crystal	space group	functional	result
tetragonal ThGeTe	P4/nmm	DFT-PBE	net spin moment 0.0 Bohr magnetons per atom
1T-palladium ditelluride	-	r²SCAN+rVV10	E_exf 39.0 meV/Å²
orthorhombic BaCu2P4	Fddd	DFT-r2SCAN	D_calc 4.91 g/cc; formation energy with respect to competing phases -39 meV atom⁻¹; cohesion energy 3.92 eV atom⁻¹; electronic DOS g(E_F) 0.10 per eV per atom
monoclinic GdMg8Ag	C2/m	DFT-r2SCAN	average volume per atom 23 A^3/atom
orthorhombic nickel monophosphide	Cmc21	DFT-PBE	net spin moment 0.0 Bohr magnetons per atom
monoclinic LiAs2O3Cl	Cm	DFT-HSE06	calculated bandgap 4.9 eV
hexagonal EuZnSi	P63/mmc	DFT-r2SCAN	shear modulus of elasticity 48 GPa; Young's modulus 114 GPa
triclinic La4Fe3O12	P-1	DFT-r2SCAN	net spin moment 0.0 Bohr magnetons per atom
HfTa2Ir3Ge3	Imm2	DFT-PBE	net spin moment 0.0 Bohr magnetons per atom
WZ indium phosphide	-	DD-r²SCANH with spin-orbit coupling	DD-r²SCANH direct–fundamental gap difference E_g,dir − E_g 0.00 eV
triclinic NaMnB2O5	P1	r²SCAN+U	average volume per atom 11 A^3/atom
trigonal Ba3SrTa2O9	P321	DFT-r2SCAN	bulk elastic modulus 109 GPa
Ce2Fe4SiP3	P4mm	DFT-r2SCAN	D_calc 6.95 g/cc; formation energy with respect to competing phases 81 meV atom⁻¹; cohesion energy 4.94 eV atom⁻¹; electronic DOS g(E_F) 0.42 per eV per atom
BaFe2OS2	Pmmn	DFT-r2SCAN	average volume per atom 21 A^3/atom
PbBiTe2Br	P63mc	r²SCAN+rVV10	net spin moment 0.0 Bohr magnetons per atom
hexagonal Na5MgSnSb	P-6m2	r²SCAN+rVV10	D_calc 2.83 g/cc; formation energy with respect to competing phases 10 meV atom⁻¹; cohesion energy 2.13 eV atom⁻¹
orthorhombic Co5Ni3B7	Imm2	DFT-r2SCAN	max. atomic moment 0.96 μB; μ_0M 0.00 T; abs((N_↑ − N_↓)/(N_↑ + N_↓)) at E_F 0.0 %; energetic preference for ferromagnetism over the lowest-lying alternative ordering -9 meV per magnetic atom
hexagonal Cr2Be3B	P63/mmc	DFT-r2SCAN	bulk elastic modulus 144 GPa
triclinic Fe2OCl4	P-1	r²SCAN+U	net spin moment 0.0 Bohr magnetons per atom
V2Sb	I4/mmm	DFT-r2SCAN	average volume per atom 18 A^3/atom
rhombohedral Zr2SbAs	R3m	DFT-r2SCAN	average volume per atom 22 A^3/atom
rhombohedral PbGeTe2	R3m	DFT-PBE	average volume per atom 32 A^3/atom
orthorhombic Rb2PbO3	Cmc21	r²SCAN+rVV10	bulk elastic modulus 47 GPa
rhombohedral aluminum oxyfluoride	R3m	r²SCAN+D4	average volume per atom 10 A^3/atom